Calculated properties

With Boltzmann equation in r2SCAN, we obtain for ordered Hg0.25Zn0.75O (Pmn21) a r2SCAN coherence fraction κ_C/(κ_P + κ_C) at 300 K of 5.00 %, a max/min LTC anisotropy at 300 K (DFT-r2SCAN + BTE) of 1.56, a smallest principal value of the lattice thermal conductivity tensor at 300 K from the Boltzmann transport equation with r²SCAN of 3.48 W/m·K, a mean relative phonon linewidth at 300 K (r2SCAN) of 2.0 % and an orientation-averaged phonon thermal conductivity at 300 K from r²SCAN Boltzmann transport calculations of 4.52 W/m·K.

Calculations on Re6RuPt (P-6m2) with r²SCAN yield an average volume per atom of 15 Å^3/atom.

With PBEsol, we obtain for intermetallic Rh2Ir (R-3m) a density of 16.06 g cm⁻³ and a DOS at E_F of 1.23 per eV per atom.

With the Boltzmann equation for a metal (on r2SCAN's electron-phonon coupling, with PBEsol's spin-orbit correction), we obtain for intermetallic BaPt3Zn2 (Cmmm) a r2SCAN electron mean free path at 300 K, including any spin-orbit correction of 10.0 nm, a phonon contribution to the electrical resistivity at 300 K at the r2SCAN level, with any spin-orbit coupling (SOC) correction included of 31.53 μΩ-cm, a r2SCAN square-wire resistivity ρ (w = 8 nm, T = 300 K, any SOC correction included) of 54.9 μΩ-cm, a Drude relaxation time at 300 K (r2SCAN, with any spin-orbit correction) of 15.2 fs, a resistivity anisotropy ρ_max/ρ_min of 2.26 and a ρ_ph(300 K) along the most conductive axis of 24.49 μΩ-cm.

With r2SCAN with the gap of HSE06, with independent particles, we obtain for the tantalum vanadium iridium silicide TaVIr2Si2 (P-4m2) an imaginary part of the film's refractive index at 365 nm of 2.60 and a film RI at 365 nm of 3.71.

Calculations on the (211) face of Nb2MoSb2AsTe4 (I-42m) with r2SCAN+rVV10 (remark: may be polar) yield a surface energy γ of 1.1 J m⁻².

Calculations on the thallium indium telluride TlIn3Te4 (I422) with r²SCAN yield a r2SCAN-calculated ε_inf of 11.57.

Calculations on the (010) face of ruthenium tungsten telluride RuW2Te4 (P-1) with r2SCAN+rVV10 yield a surface energy γ of 0.4 J m⁻².

With Boltzmann equation in PET-MAD, on a structure that the potential relaxed and DFT didn't, we obtain for the calcium platinum oxide Ca2Pt3O8 (R-3m) (temperature: 300) a relative coherence contribution to the lattice thermal conductivity at 300 K (BTE, machine-learned potential) of 1.14 %, a four-phonon scattering rate normalized to the total rate for heat-carrying phonons at 300 K (BTE with MLP force constants) of 2.7 %, a mean free path above which phonons carry half of the heat at 300 K (Boltzmann transport, machine-learned potential) of 105.1 nm, a phonon thermal conductivity along a at 300 K from the BTE with MLIP force constants of 26.85 W/m·K, a phononic thermal conductivity κ_ph parallel to the crystallographic b axis at 300 K from the BTE with a machine learning potential (MLP) of 26.85 W/m·K and a κ_L along c at 300 K (MLIP-BTE) of 14.20 W/m·K.

Calculations on beta-InSe with r2SCAN+rVV10 yield a density of 5.44 g cm⁻³, a formation energy ΔE_cp relative to the most competing phases of -41 meV/atom and a cohesive energy E_c of 3.33 eV/atom. In the lab, InSe (P63/mmc) shows a density of 5.55 g/cm³ (hexagonal).

Calculations on the titanium iron silicide TiFe3Si2 (P-3m1) with r²SCAN yield a bulk modulus B_0 of 257 GPa.

With r²SCAN, we obtain for the radium gallium nitride Ra3GaN3 (P21/c) a lattice thermal conductivity along the most conductive direction at 300 K (BTE, r2SCAN) of 1.30 W/m·K.

With r²SCAN, we obtain for intermetallic Rh3GaBi2 (P-62m) an average volume per atom of 20 Å^3/atom.

Calculations on the copper cadmium phosphide Cu2CdP8 (C2/c) with Boltzmann equation in r2SCAN+rVV10 yield a fraction of the phonon thermal conductivity carried by interband tunneling at 300 K (r2SCAN BTE) of 30.55 % and a mean phonon Γ/ω at 300 K (r2SCAN BTE) of 4.57 %.

With Meep, on r2SCAN with the gap of HSE06, we obtain for the strontium lanthanum bismuth selenide SrLa5BiSe7 (P1) a wire-grid PER at 248 nm of 39.9 dB and a wire grid polarizer transmission (248 nm) of 42 %.

With r²SCAN, we obtain for the scandium bismuth antimonide Sc3BiSb2 (Cmcm) a rigidity modulus of 41 GPa and an elastic modulus of 103 GPa.

With r²SCAN, we obtain for the (001) face of scandium tantalum boride Sc3TaB6 (Amm2) a surface energy γ of 2.0 J m⁻².

Calculations on intermetallic Ba4Pt9Au3 (R-3m) with r²SCAN yield a net magnetic moment μ of 0.0 μB per atom.

Calculations on Nb2Mo2O11 (Cmm2) with r2SCAN+U yield an average volume per atom of 14 Å^3/atom.

Calculations on Li2NiGeO4 (C2/m) with HSE06 yield a computed band gap E_g of 4.6 eV.

With r²SCAN, we obtain for the vanadium oxide V3O4 (I4/mmm) a largest atomic magnetic moment of 1.61 μB, a volume magnetization μ_0M of 0.00 T, a magnitude of the spin polarisation P at the Fermi energy of 0.00 % and an E(lowest non-FM order) − E(FM) of -281 meV per magnetic atom.

Calculations on LaScPd2BiSb (P-4m2) with r²SCAN yield an E_form of -1.1 eV/atom.

Calculations on As2Te (P-3m1) with optB86b-vdW yield an average volume per atom of 25 Å^3/atom.

With r²SCAN, we obtain for Ca4Nd2Pb2CO (P4/mmm) (remark: 4f levels left out) a computed band gap E_g of 0.0 eV.